DFT results

A Ga atom (bonded to 4 O; 3.73 Å from the defect) at an O vacancy holding one H (charge -1; as H on metal; the missing O was bonded to 3 In and 1 Ga; nearest metals Ga at 2.0 Å, Ga at 2.2 Å, In at 2.3 Å, In at 2.3 Å and In at 2.9 Å) in amorphous InGaZnO4 was studied in DFT-r2SCAN (remark: not checked against measurements; a learned potential made the glass; metals trap two of the electrons, and in HSE06 such forms are almost never as stable as charge +1; includes a lasting rearrangement of the glass; without the cell's charged background, about 0.2 eV higher per unit of positive charge; with the core hole its sign may differ), where its initial-state Ga 1s core-level shift (CLS) from the mean Ga binding energy in the defect-free film equals 0.26 eV and its Ga 1s BE shift (initial state only, same atom, defective minus pristine) equals -0.07 eV.